Calculated properties

At the DFT (r2SCAN) level, RbNaAl₂GeSi (#129) shows a volume of 24.2 Å³ per atom.

According to DFT (r2SCAN), CaNi₄In (#216) has a density of 7.61 g/cm³, an energy above competing phases of 22 meV/atom, a cohesive energy of 4.02 eV/atom and a states at Fermi level of 0.59 per eV per atom.